rhombohedral Ti$_2$Ru$_3$Sb$_2$ [R3m], point defect $\mathrm{As_{Sb}}$ (11-fold site), 1 out of 14 / PET-OMAD-S+D3(BJ) (machine-learned potential) / substitutional energy: 0.20 eV
orthorhombic Sc$_2$In$_2$GaN$_5$ [Immm], point defect $\mathrm{Cd_{Sc}}$, 1 out of 6 / hybrid DFT (HSE06) (remark: doubtful: it includes the strain energy of another functional's geometry) / substitutional energy: 6.96 eV
TiRh3 [Pm-3m], Sb substituting for Rh, 1 in 24 / hybrid DFT (HSE06) / substitutional energy: -1.17 eV
trigonal TiPt$_3$Te$_8$ [P$\bar{3}$m1], point defect $\mathrm{Rh_{Pt}}$ (site 1 of 2), 1 out of 12 / MS0 (remark: doubtful: it includes the strain energy of another functional's geometry) / substitutional energy: -0.41 eV
hexagonal Ca$_2$PtGe$_3$ [P6/mmm], point defect $\mathrm{Na_{Ca}}$ (next to 8 Ge and 4 Pt), 1 out of 8 / PET-OMAD-S (machine-learned potential) / substitutional energy: 1.73 eV
trigonal TiSi$_2$C$_3$ [P3m1], point defect $\mathrm{Ga_{Ti}}$, 1 out of 9 / DFT-PBEsol / substitutional energy: 2.07 eV
tetragonal CdZn$_3$Te$_4$ [P$\bar{4}$m2], point defect $\mathrm{Bi_{Te}}$ (next to 2 Cd and 2 Zn), 1 out of 16 / DFT (r2SCAN) (remark: doubtful) / substitutional energy: 1.94 eV
Cs4AgI3 [Cmmm], Se substituting for I (site 2 of 2), 1 in 12 / DFT-PBEsol / substitutional energy: 2.45 eV
Mo2V2S5Se3 [Pm], Sb substituting for V (next to 1 S and 5 Se), 1 in 4 / rVV10 / substitutional energy: 4.39 eV
Sr2GeAsSb [P-1], Au substituting for Ge, 1 in 6 / DFT (r2SCAN) / substitutional energy: -0.73 eV
CaIrO3 [P6322], Ga substituting for Ir, 1 in 6 / DFT (r2SCAN) / substitutional energy: -2.53 eV
monoclinic MgAu$_2$F$_8$ [P2$_1$/c], point defect $\mathrm{Cl_{F}}$ (site 1 of 4), 1 out of 32 / r2SCAN+D3(BJ) / substitutional energy: 1.67 eV